At the r²SCAN level, the Sc-F pair (Sc(Si)–F(i)) in 4H-CSi (4H polytype, charge 0, on the C site with 4 Si at 1.89 Å and the Si site with 4 C at 1.88 to 1.89 Å, atom: F with 1 C at 1.43 Å and 1 Sc at 1.87 Å, part of the defect) shows a Bader charge of F (ground state) of -0.72 e. At the r2SCAN on r2SCAN+rVV10 geometries level, an F atom (bonded to C of the surface) of reacted ClF3 (split into ClF (with no bond to the surface), CH3F (with CH3 from the slab, with no bond to the surface) and F (on Si)) on Si(111) with a full monolayer of CH3 in on-top sites (surface coverage 0.87 nm⁻²) (remark: other products may be lower) shows a Bader charge of F (ground state) of -0.65 e.